First-principles data

When the neutral Vac_Ga defect in InGaAl₂N₄ in Amm2, orthorhombic (32-atom cell, chemical potentials of the pure elements) is calculated with SCAN+rVV10 (remark: doubtful: it includes the strain energy of another functional's geometry), the formation energy is 6.7 eV.

When the neutral Oᵢ defect in TaRh₇ in Fm3̄m, cubic (Rh-rich environment, 32 atoms per supercell) is calculated with MACE-MPA-0 (machine-learned potential), the formation energy is 0.8 eV.

When the neutral Vac_Rh defect (next to 8 Rh and 4 Sn) in WRh₆Sn in P4/mmm, tetragonal (32-atom cell, chemical potentials of the pure elements) is calculated with HSE06 (remark: doubtful: it includes the strain energy of another functional's geometry), the formation energy is 1.6 eV.

We ran PBEsol+D3(BJ) on the neutral Vac_Al defect (site 2 of 2) in In₂GaAlP₄ in Pm, monoclinic (32-atom cell, chemical potentials of the pure elements) (remark: doubtful: it includes the strain energy of another functional's geometry) and found that its formation energy is 3.9 eV.